Simulation summary

BaPdIn2 (space group Cmcm), (100) surface, ending in BaPdIn2 over BaPdIn2 | r2SCAN | mean in-plane tensile surface stress: 0.6 N/m